Task: estimate the MACE-MPA-0 (machine-learned potential) result for W2SO5 (P4mm) (remark: doubtful: it relaxed to a cell whose proportions differ from the given one's by over 8%).
Answer: atomic volume 22.7 Å^3/atom

Q: What does optPBE-vdW give for AlIrMnTa (F-43m) (uniaxial strain ε = +1.5% along [111]) (remark: without LO-TO splitting)?
A: The ω_max(Γ) is 301 cm^-1.

Q: What does DFT-r2SCAN give for Sc₂N (P6₃mc)?
A: The formation energy is -1.43 eV/atom.

Q: What does PET-OMAD-S (machine-learned potential) give for Sn4SiGe5 (R3m) (at 2 GPa)?
A: The atomic volume is 26.0 Å^3/atom.